Computed values

* AgGe2PdPt4 (Cm): DFT-HSE06 formation enthalpy -0.38 eV atom⁻¹
* CoO3Zr (R-3): vdW-DF-cx+U net spin moment 0.60 μ_B/atom
* Bi3Cd4Rb (P4/mmm): DFT-PBEsol average volume per atom 31.6 Å3/atom
* HgMg3Se8Zn4 (P3m1), -2% isotropic strain within the (0001) plane: DFT-HSE06 average volume per atom 24.4 Å3/atom
* S2Si (I4/mcm), constrained to the SiSe2 lattice: HSE06+D3 theoretical VBM–CBM gap 4.26 eV
* Al2CoO8Se (Cmmm): DFT-HSE06 density ρ 5.012 g/cc, average nearest-neighbor distance 1.796 Å, lattice constant a 5.972 Å, b 6.315 Å, c 5.620 Å, mean distance between the selenium site and the 6 closest atoms 1.786 Å
* CsRhSe2 (R-3m): DFT (LDA) min. optical phonon freq. at Γ (imag. as negative) 66.23 cm-1
* Al5Co2Ta (I4/mmm): TM formation enthalpy -0.45 eV atom⁻¹
* MnPb4 (Fmmm), on the lattice of MnSn4: DFT-r2SCAN net spin moment 0.00 μ_B/atom
* Al2C3Hf5 (R-3m): vdW-DF-C09 theoretical VBM–CBM gap 0.00 eV
* GeNiTi (P4/nmm): MACE-MPA-0 (machine-learned potential) min. optical phonon freq. at Γ (imag. as negative) 115.5 cm-1
* Bi2P2Ti3Zr (P-6m2), P3m1 ordering, 23% unlike pairs: DFT-r2SCAN average volume per atom 19.6 Å3/atom
* Cd2GeN4Si (I-42m), +1.5% isotropic strain within the (001) plane: mBJ theoretical VBM–CBM gap 1.44 eV
* AlCd4Hf5 (P4/mmm), biaxially strained by +1.5% in the (001) plane, cell otherwise fixed: r²SCAN+SOC density of states N(E) averaged over approximately EF ± 0.2 eV 0.865 states/eV per atom
* Ag2UF6 (P-62m): DFT-HSE06 electron effective mass m* 0.55 mₑ
* Ca2IrNi3P4 (P-4m2), at 8 GPa: HISS+SOC density of states N(E) averaged over approximately EF ± 0.2 eV 0.333 states/eV per atom
* Se2SnZn (P3m1): PBEsol0 theoretical lowest direct band-gap energy E_dir 1.559 eV
* O4Tl3V (Imm2): DFT-PBEsol lattice constant a 5.852 Å, b 8.158 Å, c 6.390 Å, density ρ 7.926 g/cc, average nearest-neighbor distance 2.007 Å
* L12-ordered Au3Cu, +2% isotropic strain within the (111) plane: DFT-r2SCAN (remark: doubtful) density of states N(E) averaged over approximately EF ± 0.2 eV 0.294 states/eV per atom, Fermi velocity averaged over the Fermi surface 9.415 10⁵ m/s, energy relative to the unstrained structure 5.498 meV atom⁻¹
* As2Se5Sn2 (P-3m1), P-3m1 ordering, 29% unlike pairs: ωB97X theoretical VBM–CBM gap 3.43 eV
* AgCo2Ru2 (I4mm): DFT-r2SCAN (remark: doubtful) net spin moment 0.90 μ_B/atom
* GeTiO3 (P4mm), on the lattice of GeZrO3: DFT-HSE06 theoretical VBM–CBM gap 2.87 eV
* CdMg2S4Zn (P3m1), P3m1 ordering, 10% unlike pairs: PBEsol+D3(BJ) (remark: doubtful: it includes the strain energy of another functional's geometry) formation enthalpy -1.13 eV atom⁻¹
* Au6HfMn (C2/m), uniaxial ε_[010] = +3.6%, ε⊥ = 0: PBEsol+DMFT maximum long-time d-shell magnetic moment in the paramagnetic phase 3.926 μB, instantaneous d-shell moment (maximum over sites) 4.000 μB